Within DFT (r2SCAN), Mn1 Si5 Th3 (Fdd2, no. 43) is found to have a bulk modulus B of 110 GPa. Within DFT (r2SCAN), EuO (europium monoxide) (Fm$\bar{3}$m, no. 225) is found to have a shear modulus of elasticity of 66 GPa and a Young's modulus of 163 GPa. SiO$_2$ (silica) (I$\bar{4}$2d, no. 122) was studied in DFT (r2SCAN), where its density ρ equals 2.99 g/cm^3, its E$_{hull}$ (compound itself excluded from the hull) equals 94 meV per atom and its cohesive energy per atom equals 6.38 eV per atom. In experiments on SiO2 (phase not stated), the density is 2.65 g/cm³ (crystalline) and the cohesive energy is 433 kcal/mol, or 6.26 eV per atom. N40 Si8 Ta27 W1 Zn1 (P3m1, no. 156) was studied in DFT (r2SCAN), where its net magnetization equals 0.00 μB per atom. Within DFT (r2SCAN), B37 N35 (Cm, no. 8) is found to have a density ρ of 2.23 g/cm^3 and a cohesive energy per atom of 6.79 eV per atom. Ge4 Ti5 (P4$_1$2$_1$2, no. 92) was studied in DFT (r2SCAN), where its density ρ equals 6.11 g/cm^3, its E$_{hull}$ (compound itself excluded from the hull) equals -19 meV per atom, its cohesive energy per atom equals 5.05 eV per atom and its total DOS at the Fermi energy equals 0.66 per eV per atom. O14 Rh1 Ru3 Tl4 (R$\bar{3}$m, no. 166) was studied in DFT (r2SCAN), where its shear modulus of elasticity equals 83 GPa and its Young's modulus equals 215 GPa. Within DFT (r2SCAN), Au2 Hf1 Sc1 (Fm$\bar{3}$m, no. 225) is found to have a volume of 19.4 Å³/atom. Hf1 Li2 Mg1 N4 Zr1 (P2/c, no. 13) was studied in hybrid DFT (HSE06), where its theoretical band gap equals 2.46 eV. Within DFT (r2SCAN), Ni7 Pr1 (C2/m, no. 12) is found to have an E$_f$ of -0.10 eV per atom. Au1 Bi3 Sr5 (P6$_3$/mcm, no. 193) was studied in r2SCAN+rVV10, where its E$_f$ equals -1.09 eV per atom. Cs3 Mo2 O8 (C2/m, no. 12) was studied in r2SCAN+U, where its volume equals 21.4 Å³/atom.